Calculated properties

At the r2SCAN with HSE06 band edges level, interstitial O in MgZn3Se4 (P-43m) (an ordered alloy) (remark: a lower state may be missing) shows a maximum stable charge state of 1 e and a minimum stable charge q_min of -2 e.

At the PBEsol on r2SCAN+rVV10 geometries level, a free-standing (100) film of 6 cation layers cut from α-PbO2-type (Pbcn) GeO2 (indexed on a 4.3 × 5.3 × 4.8 Å cell, with 1 H2O taken up on each face per 25 Å² cell) (remark: not checked against measurements; sensitive to the arrangement of H) shows a magnitude of the vacuum potential step across the slab of 0.00 eV.

At the LAK ΔSCF on r2SCAN geometries level, a Zn atom (neighbours O at 1.90, 1.96, 2.03 and 2.08 Å; nearest metal Zn at 2.68 Å; 3.79 Å from the defect) at interstitial H (charge +1; as a hydroxyl; nearest metals Zn at 2.4 Å, Zn at 2.5 Å, Zn at 2.5 Å, In at 2.6 Å and In at 3.0 Å) in a-In–Ga–Zn–O with cation ratio In:Ga:Zn = 2:1:2 (remark: not checked against measurements; a learned potential made the glass; includes a lasting rearrangement of the glass; without the cell's charged background, about 0.2 eV higher per unit of positive charge) shows a zinc 2p core-level binding energy minus its mean value in the film without defects of -0.14 eV.

According to ωB97M-V/SMD//B3LYP-D4 with 12 explicit outer waters, [Sc(C4H3O6)(H2O)4] in aqueous solution (capped trigonal prismatic, singlet, ligand bound by 1 alcohol O and 2 carboxyl O, protonated at alcohol O; ligand, in any protonation state: L-tartrate) has a sum of IAO charges on the outer-shell water molecules of 0.16 e.

At the r2SCAN level, an O atom (neighbours Ga at 1.83 Å (which has 4 O), Ga at 1.86 Å (4 O), Ga at 1.99 Å (5 O); 2.38 Å from the defect) at an O vacancy holding one H (charge +1; as H on metal; the missing O was bonded to 3 Ga; nearest metals Ga at 1.7 Å, Ga at 2.3 Å, Ga at 2.5 Å, Ga at 2.9 Å and Ga at 3.3 Å) in amorphous Ga-Zn-O with Ga:Zn = 5:1 (remark: not checked against measurements; a learned potential made the glass; without the cell's charged background, about 0.2 eV higher per unit of positive charge; with the core hole its sign may differ) shows an O 1s binding energy shift without final-state effects, relative to the O average in the defect-free film of 0.36 eV and an initial-state O 1s core-level binding energy shift relative to the same atom in the defect-free structure of 0.40 eV.

At the r2SCAN level, Au on C's site in MoC (P-6m2) shows a partial charge on gold from Bader analysis of -0.64 e, a local magnetic moment on Au of 0 Bohr magnetons, a trace of the relaxation volume tensor of 17.3 Å³, a d_min(Au-Mo) of 2.41 Å and a d_min(Au-C) of 2.82 Å.

According to rev-vdW-DF2, the reaction Rh(EtCp)(chd)* + O* → Rh(cyclo[C(CHCH3)CHCHCHCH])(chd)* + OH* on Rh(100) (chd: 1,3-cyclohexadiene) has a C–H distance in the transition state, breaking bond of 1.37 Å, a forming H-O bond distance at the TS of 1.17 Å, a modulus of the imaginary harmonic frequency of the transition structure on a rigid slab of 984 cm⁻¹, a net Bader charge of the adsorbate at the transition state of -0.44 e and a ZPE correction to the forward barrier of -0.11 eV.

According to PBEsol on HSE06 geometries, the point defect Ta_i in α-Al2O3 (charge +1, spin 1, about S6 symmetry, nucleus: Ta with 6 O at 2.15 Å and 2 Al at 2.30 Å, part of the defect and with the most spin) (remark: transition-metal guests' couplings missed their lab check; much of the isotropic part may be the PAW potential's error; the PAW potential made test molecules' isotropic parts too large; the orbital term is left out, and may be large; the isotropic part lacks core polarization) has an isotropic hyperfine interaction parameter for tantalum-181 of -360 MHz.

At the r2SCAN+rVV10 level, the reaction As-As + HF → As-F + H-As of one molecule with one As-As bond in a-As2Se3 (at one 2.51 Å bond picked as typical, with the attacked As bonded to 2 Se and 1 As, and the leaving As to 2 Se and 1 As at angles of 94° and 101° to the bond, at the transition state) (remark: a learned potential made the glass; the highest of 3 saddles; a higher saddle may lie on the way) shows an imaginary frequency (rest of the glass fixed) of 112 cm⁻¹, an As–As distance between the attacked center and the leaving atom of 2.59 Å, an interatomic distance from the attacked As center to the F of the reacting molecule of 2.28 Å, a separation of the migrating hydrogen from the molecule-derived fluorine of 2.43 Å and a leaving As–transferred H separation of 1.51 Å.

At the HSE06-D3(BJ)//r2SCAN+rVV10 with a ωB97M-V cluster correction level, the etch step (*Ge)2(*GeH)GeBr + H2O(g) → (*Ge)2GeBr(OH) + *GeH2 (H2O breaking the Ge-Ge dimer bond) on Ge(100)-2×1 with the dangling bond of every dimer atom saturated by one H (1.28 nm² cell) (remark: not checked against measurements) shows an energy change on adsorption of the intact reactant (negative if bound) of -0.25 eV and an energy of the product state with respect to the non-interacting reactants of -0.08 eV.

At the RPBE//r2SCAN+rVV10 level, the etch step (*As)2(*AsH)GaBr → the surface without it + GaBr(g) (GaBr leaving; once the site has reacted with 1 HBr) on unpassivated GaAs(110) surface (1.35 nm² cell) (remark: not checked against measurements; it's only for a move to another site) shows a reaction energy, products adsorbed (before desorption) of 0.99 eV.

At the ωB97M-V//ωB97X-D3(BJ) level, the gas-phase dissociation Cu(dmae)2 → Cu(dmae) + dmae (dmae: 2-dimethylaminoethoxo) (remark: not checked against measurements) shows a bond dissociation energy (BDE) at 0 K of 3.65 eV.